| formula | symmetry | system | functional | result |
|---|---|---|---|---|
| cubic CrIrAl₂ | Fm-3m, no. 225 | - | HISS | DOS near EF (about ±0.4 eV) 0.230 states/eV per atom; spin polarization near the Fermi level 59.22 %; largest local spin magnetic moment μ_spin 3.594 μB |
| ZrMo4 | I4/m | (100) surface, 3.6 Å film | HSEsol | electron work function 4.29 eV |